First-principles data

At the PBEsol on HSE06 geometries level, a Se atom occupying an O lattice site in monoclinic ZrO2 (charge -1, spin 1/2, on the O site with 3 Zr at a mean 2.09 Å, about C1 symmetry, nucleus: Zr with 7 O at 2.04 to 2.34 Å and 1 Se at 3.42 Å, 4.03 Å from the atom with the most spin) shows a net spin on the atom (in its Voronoi cell) of 0.037 electrons.

At the r2SCAN level, Sb replacing the dangling-bond Ge (backed by two Ge and one O) near HfO2 on Ge(001) (interface 2 (lower Ge(001) face in contact with HfO2), 0.3 Å into the Ge) (remark: one site in one model; one charge is only metastable; includes a wider rearrangement of the stack; the same calculation in HSE06 missed its lab check) shows a transition level above valence band of Ge (-1/-2) of 1.01 eV.

According to r2SCAN with half a core hole, an O atom (neighbours Ga at 1.83 Å (which has 4 O), Ga at 1.88 Å (4 O), Ga at 1.92 Å (4 O); 2.42 Å from the defect) at an O vacancy (charge +2; the missing O was bonded to 3 Ga; nearest metals Ga at 2.2 Å, Ga at 2.6 Å, Ga at 2.9 Å, Ga at 3.1 Å and Ga at 3.1 Å) in amorphous indium-gallium oxide (1:5 In:Ga) (remark: such values missed their lab check; a learned potential made the glass) has a shift of the onset of the O K-edge absorption (relative to the same atom without the defect) of 0.15 eV and a shift of the centroid of the O K-edge absorption (relative to the same atom without the defect) of 0.04 eV.

At the HSE06-D3(BJ)//r2SCAN+rVV10 level, the reaction Si2H6(g) → SiH3* + SiH3* (dissociative adsorption; SiH3 goes to the Ga adatom and SiH3 to the N rest atom) at an adatom and the nearest rest atom (bare Ga and bare N) on clean GaN(000-1)-(2×2) surface with Ga adatoms (1.05 nm² supercell) (remark: not checked against measurements) shows a reaction energy (from the separated reactants to the product, at the best site found) of -3.96 eV.

According to harmonic transition-state theory on RPBE//rev-vdW-DF2, the reaction Ni(CH2CHCH2)(Cp)* → Ni(cyclo[CCHCHCHCH])(CH2CHCH2)* + H* on Ni/Si-terminated NiSi(111) precovered with 7.8 Ni per nm² (supercell area of 1.16 nm²) (remark: may be too fast, as any rise to the separated fragments isn't counted) has a log10 of the reaction probability per collision from the gas (300 °C) of 0.0.

According to HSE06 on r2SCAN+rVV10 geometries, Mg-substituted polar orthorhombic Hf0.5Zr0.5O2 with Mg on 3.12% of cation sites and 1.56% of the O sites vacant to compensate it ((001) film, biaxial strain ε = +1%, one Zr16Hf15MgO63 quasirandom cell, lowest-lying unconstrained +P to −P path found, 32 f.u.) (remark: the saddle is unconfirmed) has a calculated band gap (at the transition state) of 5.30 eV.

According to HSE06, the O–vacancy complex (O(As)–V(As)) in GaAs (net magnetization 0 μB (q = +2), 1 μB (q = +1), metastable geometry for q = +2) (remark: one charge is never the lowest (negative U); such values missed their lab check) has a relaxation energy (charge +2, from the geometry of charge +1) of 0.54 eV and a relaxation energy (charge +1, from the geometry of charge +2) of 0.41 eV.

At the optB86b-vdW on r2SCAN geometries level, diffusion of interstitial Pd in WN (No. 221) (remark: not checked against measurements) shows a migration barrier (in all three dimensions) of 3.97 eV, a solution energy at the highest saddle (against bulk Pd) of 7.54 eV, an energy of the true interstitial above the lowest form, where it takes a host atom's site of 0.57 eV and a migration barrier as a true interstitial, never resting on a host atom's site of 3.39 eV.

According to ωB97M-V//ωB97X-D3(BJ), the gas-phase dissociative ionization e⁻ + VH(OEt)3 → VH(OEt)2⁺ + OEt + 2 e⁻ (remark: not checked against measurements; a structure keeps a stray imaginary mode) has a thermochemical threshold energy at 0 K of 10.62 eV.

At the r2SCAN level, a Cl interstitial in Ga7AlAs8 (No. 216) (ordered phase of the alloy) shows a distance from the Cl atom to its nearest neighbour, Al (charge +1) of 2.18 Å and a distance from the Cl atom to its nearest neighbour, Al (charge -1) of 2.27 Å.

According to HSE06 on r2SCAN geometries, a Zn atom (bonded to 4 O; 3.68 Å from the defect) at interstitial H (charge -1; as H on metal; nearest metals Zn at 1.7 Å, In at 1.9 Å, Zn at 2.6 Å, In at 3.2 Å and In at 3.3 Å) in amorphous oxide with a metal composition of In:Ga:Zn = 5:1:3 (remark: such values missed their lab check; a learned potential made the glass; usually not the lowest form at this charge; includes a lasting rearrangement of the glass) has a quadrupole coupling C_Q of ⁶⁷Zn of 21.9 MHz.

According to DD-PBE0 on HSE06 geometries, the Ga–N complex (Ga(Al)–N(O)) in corundum (Al2O3) (charge 0, spin 1/2, about C1 symmetry, nucleus: Ga with 1 N at 1.89 Å and 5 O at 1.90 to 2.09 Å, part of the defect, 1.89 Å from the atom with the most spin) (remark: the isotropic part lacks core polarization) has an isotropic ⁶⁹Ga hyperfine coupling a of -88.3 MHz and an axial ⁶⁹Ga hyperfine coupling b (A∥ = a + 2b) of 4.24 MHz.